We ran rev-vdW-DF2 on solid Cu4(C3H5O2)4 (C3H5O2 has SMILES CCC(=O)[O-]) (crystalline molecular solid, P-1, 2 formula units per primitive unit cell, crystallographic disorder removed in the model) (remark: the crystal's bond lengths may be wrong, to judge by measurements) and found that its mean r(Cu–O) is 1.880 Å, its mean bridged Cu-Cu distance is 2.644 Å, its mean Cu-Cu bond length is 2.698 Å, its shortest intermolecular d(O···H) is 2.29 Å, its closest approach of hydrogen atoms in different molecules is 2.14 Å and its shortest intermolecular d(C···H) is 2.74 Å.